## GeS₂ (amorphous), one H2O molecule
transition-state theory on rev-vdW-DF2 on r2SCAN+rVV10 geometries results
remark: not checked against measurements; a learned potential made the glass; uncertain by an order of magnitude or more; a real film may be far more permeable; in some cells a lower path may be missing, or what the saddle joins is unconfirmed, or the barrier is only a lower bound for its path, or one of the path's saddles is unconfirmed, so the barrier may be too low, or the top is approximate, as no saddle converged
log₁₀[P/(mol m⁻¹ s⁻¹ Pa⁻¹)] for the dilute gas at 200 °C, 5-cell median: -15.9
log₁₀[P/(mol m⁻¹ s⁻¹ Pa⁻¹)] for the dilute gas at 400 °C, 5-cell median: -15.7

## Sc₂O₃ (amorphous), one triplet O2 molecule, at one cell's bottleneck, in a ring of 4 Sc and 4 O atoms, centred 1.1 Å from the nearest atom of the undisturbed glass, closest contact O to Sc 2.21 Å
transition-state theory on r2SCAN+rVV10 results
remark: not checked against measurements; a learned potential made the glass; bonds of the glass change; the search can miss sites where the gas takes an electron or reacts; for the intact gas, which may also react with the glass; the gas is partly an ion, which semilocal DFT favours; some of the gas's spin passes to the glass; one of the path's saddles is unconfirmed, so the barrier may be too low; a lower path may be missing; uncertain by an order of magnitude or more; a real film may be far more permeable
log₁₀[P/(mol m⁻¹ s⁻¹ Pa⁻¹)] (that cell, dilute gas, 25 °C): -69.1
log₁₀[P/(mol m⁻¹ s⁻¹ Pa⁻¹)] (that cell, dilute gas, 200 °C): -49.4
log₁₀[P/(mol m⁻¹ s⁻¹ Pa⁻¹)] (that cell, dilute gas, 400 °C): -39.4

## Si₃₀B₈O₇₂ model of borosilicate glass with four B for every 15 Si, one NH3 molecule
transition-state theory on r2SCAN on r2SCAN+rVV10 geometries results
remark: not checked against measurements; the glass is a bond-switching model; may hold only below about 10^-2 Pa; uncertain by an order of magnitude or more; a real film may be far more permeable; in some cells a lower path may be missing
log₁₀[P/(mol m⁻¹ s⁻¹ Pa⁻¹)] for the dilute gas at 25 °C, 5-cell median: -30.6

## MgSiO₃ (amorphous), one Ar atom, at one cell's bottleneck, in a ring of 3 Mg, 3 Si and 6 O atoms, centred 2.03 Å from the nearest atom of the undisturbed glass, closest contact Ar to O 2.45 Å
transition-state theory on r2SCAN+rVV10 results
remark: not checked against measurements; a learned potential made the glass; bonds of the glass change; one of the path's saddles is unconfirmed, so the barrier may be too low; a lower path may be missing; uncertain by an order of magnitude or more; a real film may be far more permeable
log₁₀[P/(mol m⁻¹ s⁻¹ Pa⁻¹)] (that cell, dilute gas, 25 °C): -67.2
log₁₀[P/(mol m⁻¹ s⁻¹ Pa⁻¹)] (that cell, dilute gas, 200 °C): -47.7
log₁₀[P/(mol m⁻¹ s⁻¹ Pa⁻¹)] (that cell, dilute gas, 400 °C): -37.8
log₁₀[P/(mol m⁻¹ s⁻¹ Pa⁻¹)] (that cell, dilute gas, 900 °C): -27.7